{"formula": "Sc2Zr3Ni2", "sg": "C2/m", "xc": "DFT-r2SCAN", "CIE 1976 lightness": 80, "CIE 1976 a* coordinate": 0.00, "color parameter b*": 4, "C* value in CIELAB color space": 4}
{"formula": "Ag2VO2(AsO4)", "sg": "P-1", "xc": "r2SCAN shifted to the HSE06 gap", "n_∞": 2.14, "high-frequency relative permittivity": 4.59, "refractive index at 589 nm": 2.24, "optical birefringence (λ → ∞)": 0.187, "birefringence Δn at 589 nm": 0.227, "Abbe's number": 13}
{"formula": "Ni3Zn2Al2", "sg": "R-3m", "xc": "DFT-r2SCAN", "minimum nickel–aluminum bond distance d_min [Å]": 2.36, "minimum nickel–zinc bond distance d_min [Å]": 2.46}
{"formula": "Ag6Ga", "sg": "R-3", "xc": "DFT-r2SCAN", "average Bader volume of Ag [Å3]": 17.5, "average Bader volume of Ga [Å3]": 15.4}
{"formula": "La5Cu2Ag", "sg": "I4/mcm", "xc": "DFT-r2SCAN", "ΔH_f [eV per atom]": -0.11}
{"formula": "Sc2CoNi", "sg": "P4/mmm", "xc": "DFT-r2SCAN", "remark": "metallic, and in good metals electrons carry most of the heat", "K/μ": 1.82, "longitudinal wave speed c_L [km/s]": 5.84, "speed of sound (transverse waves) [km/s]": 3.29, "mean sound velocity v_m [km/s]": 3.66, "T_D [K]": 436, "minimum lattice thermal conductivity κ_min [W/(m K)]": 1.1}
{"formula": "LiYb2Fe2N3", "sg": "C2/c", "xc": "DFT-r2SCAN", "magnetization M [μB/atom]": 0.00}
{"formula": "HfTi2Ni3PdAs4", "sg": "Pm", "xc": "DFT-r2SCAN", "electric field gradient V_zz at Hf [×10²¹ V/m²]": -8.17, "EFG asymmetry (Hf)": 0.24, "magnitude of the Hf quadrupole coupling constant [MHz]": 666, "maximum hafnium nuclear quadrupole resonance (NQR) frequency [MHz]": 142}
{"formula": "Ac(CN2)F", "sg": "P21/m", "xc": "DFT-r2SCAN", "E_hull [meV atom⁻¹]": 7, "cohesive energy [eV per atom]": 6.25, "crystallographic density D_x [g/cm3]": 6.48, "DFT+SOC formation energy [eV per atom]": -1.925}
{"formula": "Ir2CrGa", "sg": "P4/mmm", "xc": "DFT-r2SCAN", "ρλ product along the least favorable axis [×10⁻¹⁶ Ω m²]": 16.2}
{"formula": "LaZnAl", "sg": "Imma", "xc": "DFT-r2SCAN", "bandwidth of hyperbolic dispersion [eV]": 0.00, "average interband dielectric loss factor ε″ over the 800–2500 nm band": 47}
{"formula": "TlAgNpSe3", "sg": "Cmcm", "xc": "r2SCAN+rVV10", "calculated band-gap energy [eV]": 0.91}
{"formula": "C9H12N4O", "sg": "P21", "xc": "r2SCAN+rVV10", "E_hull [meV atom⁻¹]": 177, "cohesive energy [eV per atom]": 4.74, "crystallographic density D_x [g/cm3]": 1.40}
{"formula": "HfNi7P2", "sg": "I4/mmm", "xc": "DFT-r2SCAN", "interband contribution to ε_2 at 0.5 eV": 27, "interband contribution to ε_2 at 0.75 eV": 26, "interband contribution to ε_2 at 1 eV": 24, "interband contribution to ε_2 at 1.25 eV": 25, "interband contribution to ε_2 at 1.5 eV": 34, "interband contribution to ε_2 at 2 eV": 24}
{"formula": "MgRuSi2", "sg": "Cmcm", "xc": "DFT-r2SCAN", "ρλ product along the least favorable axis [×10⁻¹⁶ Ω m²]": 62.1}
{"formula": "NiPtZnAl", "sg": "F-43m", "xc": "DFT-r2SCAN", "nickel 3d occupation number per atom": 9.0, "occupied Ni 3d band centre relative to E_F [eV]": -1.85, "platinum 5d occupation number per atom": 9.2, "occupied Pt 5d band centre relative to E_F [eV]": -4.33, "zinc 3d occupation number per atom": 10, "occupied Zn 3d band centre relative to E_F [eV]": -7.75}